Computed values

We ran harmonic transition-state theory on RPBE//rev-vdW-DF2 on *MoCl5 → *MoCl4 + *Cl on CH3*-precovered Mo(110), 7.1 CH3* nm⁻² (periodic surface cell of 1.12 square nanometres) (remark: the layer rearranges into a higher form than its reference, and a lower one may exist; may be too fast, as any rise to the separated fragments isn't counted; the reactant is unbound in this method, so this means little) and found that its decadic logarithm of the forward rate coefficient in s⁻¹ at 200 °C is 9.5, its decadic logarithm of the forward rate coefficient in s⁻¹ at 300 °C is 10.0 and its decadic logarithm of the forward rate coefficient in s⁻¹ at 400 °C is 10.4.
When the surface reaction cyclo[C(CH(CH3)2)CHCC(CH3)(O)CHCH](a) → cyclo[C(CH(CH2)(CH3))CHCC(CH3)(O)CHCH](a) + H(a) on the Ru(10-15) facet is calculated with harmonic transition-state theory on RPBE//rev-vdW-DF2, the decadic logarithm of the forward rate coefficient in s⁻¹ at 200 °C is 9.5, the decadic logarithm of the forward rate coefficient in s⁻¹ at 300 °C is 10.1, the decadic logarithm of the forward rate coefficient in s⁻¹ at 400 °C is 10.5 and the log10 of the reverse rate constant in s⁻¹ at 300 °C, per site at unit coverages is 6.3.
We ran harmonic transition-state theory on r2SCAN+rVV10//rev-vdW-DF2 on CCHCCHC* → CHCCHC* + C* on Rh(111) (remark: the same calculation in rev-vdW-DF2 missed its lab check on barriers; the slab's lower magnetic state isn't used) and found that its decadic logarithm of the forward rate coefficient in s⁻¹ at 200 °C is 1.1, its decadic logarithm of the forward rate coefficient in s⁻¹ at 300 °C is 3.2, its decadic logarithm of the forward rate coefficient in s⁻¹ at 400 °C is 4.7 and its log10 of the reverse rate constant in s⁻¹ at 300 °C, per site at unit coverages is 0.9.
We ran harmonic transition-state theory on optB88-vdW//rev-vdW-DF2 on the SiH2Cl* → SiH2* + Cl* step on the Si-terminated PtSi(011) slab (axes b < a < c) (remark: the same calculation in rev-vdW-DF2 missed its lab check on barriers; no saddle, as the path falls straight to the products) and found that its decadic logarithm of the forward rate coefficient in s⁻¹ at 200 °C is 8.1, its decadic logarithm of the forward rate coefficient in s⁻¹ at 300 °C is 8.7, its decadic logarithm of the forward rate coefficient in s⁻¹ at 400 °C is 9.2 and its log10 of the reverse rate constant in s⁻¹ at 300 °C, per site at unit coverages is 6.7.
When the reaction SiH3SiH2* → SiH3* + SiH2* on Mo/Si-terminated tetragonal MoSi2(110) is calculated with harmonic transition-state theory on optB88-vdW//rev-vdW-DF2 (remark: the same calculation in rev-vdW-DF2 missed its lab check on barriers; an adsorbate has partly split), the decadic logarithm of the forward rate coefficient in s⁻¹ at 200 °C is 7.8, the decadic logarithm of the forward rate coefficient in s⁻¹ at 300 °C is 8.7 and the decadic logarithm of the forward rate coefficient in s⁻¹ at 400 °C is 9.4.
When CCHCH2CHC(ads) → CCHCHCHC(ads) + H(ads) on the Ir(111) surface is calculated with harmonic transition-state theory on r2SCAN+rVV10//rev-vdW-DF2 (remark: the same calculation in rev-vdW-DF2 missed its lab check on barriers), the decadic logarithm of the forward rate coefficient in s⁻¹ at 200 °C is 2.6, the decadic logarithm of the forward rate coefficient in s⁻¹ at 300 °C is 4.5, the decadic logarithm of the forward rate coefficient in s⁻¹ at 400 °C is 5.8 and the log10 of the reverse rate constant in s⁻¹ at 300 °C, per site at unit coverages is 3.3.
We ran harmonic transition-state theory on optB88-vdW//rev-vdW-DF2 on the reaction Cu(dmap)2* → Cu(dmap)* + dmap* on Al-terminated θ-CuAl2(001) precovered with 1.6 dmap per nm² (1.83 nm² cell, dmap: 1-dimethylamino-2-propoxide) (remark: the same calculation in rev-vdW-DF2 missed its lab check on clean surfaces' barriers; the layer rearranges into a higher form than its reference, and a lower one may exist; the surface itself rearranges; the barrier may be far too high, as the top wasn't joined to the reactant; no saddle, as the path falls straight to the products; may be too fast, as any rise to the separated fragments isn't counted) and found that its decadic logarithm of the forward rate coefficient in s⁻¹ at 200 °C is 4.1, its decadic logarithm of the forward rate coefficient in s⁻¹ at 300 °C is 5.5 and its decadic logarithm of the forward rate coefficient in s⁻¹ at 400 °C is 6.4.
We ran harmonic transition-state theory on rev-vdW-DF2 on bond scission in Ta(NH3)Br2* to give TaBr2* and NH3* on the N-terminated ε-TaN(10-11) slab (remark: this method missed its lab check on barriers) and found that its decadic logarithm of the forward rate coefficient in s⁻¹ at 200 °C is 6.0, its decadic logarithm of the forward rate coefficient in s⁻¹ at 300 °C is 7.0, its decadic logarithm of the forward rate coefficient in s⁻¹ at 400 °C is 7.8 and its log10 of the reverse rate constant in s⁻¹ at 300 °C, per site at unit coverages is 4.5.